Calculated properties

With ωB97M-V/SMD//B3LYP-D4, we obtain for the aqueous cleavage of the Ti-O bond of Ti(OH)3-OTi(OH)3 (a cluster model of TiO2) by OH⁻ (4 further explicit waters, etchant at 1 mol/L, hydrolysis) (remark: this method missed its lab check; includes the metal's uptake of water; the metal may hold too few waters; forms with a further bridge, which can be much lower, were left out) a Gibbs free energy of the reactant complex relative to the separated reactants at 25 °C of -46.4 kJ mol⁻¹, a relative Gibbs free energy of the Ti–O cleavage TS at 25 °C (separated reactants = 0) of -8.7 kJ mol⁻¹ and a Gibbs free energy of the product complex relative to the separated reactants at 25 °C of -19.5 kJ mol⁻¹.